Simulation summary

germanium monotelluride (GeTe) (R3m, No. 160), polar rhombohedral structure, shear along [-1101] on (11-20), other stresses fully relaxed by r2SCAN meta-GGA (remark: the structure may change to another form before the highest stress) -> bond distance r_Ge–Te (bond with the largest elongation, shear strain 12.2%) 3.842 Å, bond distance r_Ge–Te (bond with the largest elongation, shear strain 14%) 3.951 Å